Simulation summary

Compound, Symmetry, Theory, Result
Mg₃N₆Te₂, C2/m, r²SCAN+rVV10, theoretical density 5.46 g cm⁻³; energy above the convex hull of competing phases 486 meV/atom; E_coh per atom 3.62 eV atom⁻¹
TlNi₁₇Nb₃Ta₂Sb₂, P4/mmm, r2SCAN meta-GGA, theoretical density 9.87 g cm⁻³; energy above the convex hull of competing phases 49 meV/atom; E_coh per atom 5.10 eV atom⁻¹; total DOS at the Fermi energy 0.42 per eV per atom
Re₂TiNi₂TeO₁₄, P-31c, r²SCAN+U+rVV10, theoretical density 5.73 g cm⁻³; energy above the convex hull of competing phases 33 meV/atom
TlW₄V₂Ti, I4/mmm, r2SCAN meta-GGA, theoretical density 13.59 g cm⁻³; energy above the convex hull of competing phases 60 meV/atom; E_coh per atom 6.02 eV atom⁻¹; total DOS at the Fermi energy 0.55 per eV per atom
NiWP₂, Pmn2₁, r2SCAN meta-GGA, theoretical density 9.27 g cm⁻³; energy above the convex hull of competing phases 96 meV/atom; E_coh per atom 5.26 eV atom⁻¹; total DOS at the Fermi energy 0.16 per eV per atom
Au₄Ac₂La₂Ba, Immm, r2SCAN meta-GGA, theoretical density 9.29 g cm⁻³; E_coh per atom 4.17 eV atom⁻¹; total DOS at the Fermi energy 0.834 per eV per atom
Si₉Se₂, P-4m2, r²SCAN+rVV10, theoretical density 2.87 g cm⁻³; energy above the convex hull of competing phases 53 meV/atom; E_coh per atom 4.52 eV atom⁻¹
Pd₂LaBa, Pmmn, r²SCAN+rVV10, theoretical density 7.36 g cm⁻³; energy above the convex hull of competing phases 9 meV/atom; E_coh per atom 4.53 eV atom⁻¹; total DOS at the Fermi energy 0.71 per eV per atom
Ti₄C₂S₃, P6₃/mmc, r2SCAN meta-GGA, theoretical density 4.04 g cm⁻³; energy above the convex hull of competing phases 124 meV/atom; E_coh per atom 6.04 eV atom⁻¹; total DOS at the Fermi energy 0.62 per eV per atom
η-Fe₆W₆C, -, r2SCAN meta-GGA, theoretical density 14.40 g cm⁻³; energy above the convex hull of competing phases 76 meV/atom; E_coh per atom 6.37 eV atom⁻¹; total DOS at the Fermi energy 0.59 per eV per atom
Nd₂Li₂Si₃, Cmcm, r2SCAN meta-GGA, theoretical density 4.60 g cm⁻³; energy above the convex hull of competing phases -15 meV/atom; total DOS at the Fermi energy 0.14 per eV per atom
ScZr2Pd2, I4/mmm, DFT (PBEsol), theoretical density 7.84 g cm⁻³; energy above the convex hull of competing phases 10 meV/atom; total DOS at the Fermi energy 0.80 per eV per atom
Ce₃P₄O₁₆, P3₂21, r2SCAN meta-GGA, theoretical density 3.62 g cm⁻³; energy above the convex hull of competing phases 38 meV/atom; E_coh per atom 5.98 eV atom⁻¹
Ba2ThTe4, I-42d, r²SCAN+rVV10, theoretical density 6.81 g cm⁻³; energy above the convex hull of competing phases 28 meV/atom; E_coh per atom 4.78 eV atom⁻¹
Ta₂Zn₄O₉, P-3c1, r²SCAN+rVV10, theoretical density 7.83 g cm⁻³; energy above the convex hull of competing phases 24 meV/atom; E_coh per atom 5.58 eV atom⁻¹
Pb12Ti11TcO35Cl, P4mm, r2SCAN meta-GGA, theoretical density 7.36 g cm⁻³; energy above the convex hull of competing phases 40 meV/atom; E_coh per atom 5.62 eV atom⁻¹; total DOS at the Fermi energy 0.00 per eV per atom